According to vdW-DF-C09, ScSeCl in F-43m has a lowest q = 0 optical phonon frequency ν_opt (minus sign if imaginary) of 146.2 cm⁻¹. At the HSE level, AgNa2RbSO in Pmn21 (remark: doubtful: the cell and its end members may not have kept one structure) shows an energy of mixing ΔE_mix (reference states: RbNa2AgO2 and RbNa2AgS2, both in space group Pnnm) of 19.00 meV/atom.